{"formula": "GeSb2S4", "case": "two-dimensional (2D) nanosheet, at the lattice parameters of GeSb2Se4", "xc": "DFT (LDA)", "remark": "doubtful", "work function [eV]": 5.5}
{"formula": "ReMoO6", "case": "two-dimensional (2D) nanosheet", "xc": "DFT (PBEsol)", "remark": "doubtful", "work function [eV]": 5.9}
{"formula": "NbS2 (niobium disulfide)", "case": "two-dimensional (2D) nanosheet", "xc": "WC", "work function [eV]": 5.4}
{"formula": "WS2 (tungsten disulfide)", "case": "two-dimensional (2D) nanosheet, both in-plane lattice constants changed by +1%", "xc": "PBEsol+SOC", "work function [eV]": 5.7}